DFT results

With r2SCAN+rVV10, we obtain for C$_{10}$H$_{14}$O$_{4}$Pt (space group P$\bar{1}$) (at a pressure of 1.5 GPa) an average electron effective mass of 2.20 m0. With DFT (r2SCAN), we obtain for PbHfSiO5 (space group C2/c) (-0.75% biaxial strain in the (100) plane) (remark: doubtful) an average electron effective mass of 1.38 m0. With DFT (r2SCAN), we obtain for AlGa$_{3}$S$_{4}$Br$_{4}$ (space group Cm) (lattice parameters set to AlGa$_{3}$S$_{4}$I$_{4}$ values) an average electron effective mass of 0.48 m0. Calculations on LuInTe$_{3}$ (space group Cmc2$_{1}$) with rev-vdW-DF2 yield an average electron effective mass of 0.30 m0. With hybrid DFT (HSE06), we obtain for Ag2CdSnSe3Te (space group Cm) an average electron effective mass of 0.09 m0. Calculations on TiSn$_{4}$C$_{5}$ (space group P3m1) with r2SCAN+SOC yield an average electron effective mass of 0.71 m0. Calculations on CdZnSnO$_{4}$ (space group Pmma) (uniaxial strain ∥ [001]: -3%) with DFT (r2SCAN) yield an average electron effective mass of 0.21 m0. With r2SCAN+D3(BJ), we obtain for C2HgN2Se2 (space group P21/c) (-1% uniaxial strain along [010]) an average electron effective mass of 1.04 m0. With hybrid DFT (HSE06), we obtain for BeCd$_{5}$S$_{6}$ (space group P3m1) an average electron effective mass of 0.20 m0. Calculations on PbZrO3 (space group P21/m) (+2.4% uniaxial strain along [010]) with DFT (PBEsol) yield an average electron effective mass of 0.61 m0. Calculations on Cd5ZnSSe5 (space group P3m1) (-2% biaxial strain in the (0001) plane) with GLLB-SC yield an average electron effective mass of 0.11 m0. Calculations on CClN (space group Pmmn) (at a pressure of 1.5 GPa) with LAK yield an average electron effective mass of 0.81 m0. With DFT (r2SCAN), we obtain for K$_{2}$BaMnV$_{2}$O$_{8}$ (space group P$\bar{3}$m1) ((11$\bar{2}$0) in-plane biaxial strain of +1%) (remark: doubtful: the result may have an error that comes from the set-up or the analysis) an average electron effective mass of 1.92 m0. With vdW-DF3-opt2, we obtain for As4GeS8 (space group F-43m) (remark: doubtful) an average electron effective mass of 0.26 m0. With HSE06+D3(BJ), we obtain for LaHBrI (space group P$\bar{3}$m1) an average electron effective mass of 0.62 m0. Calculations on La2GeCl2 (space group R-3m) with HSE06+D3 yield an average electron effective mass of 0.39 m0.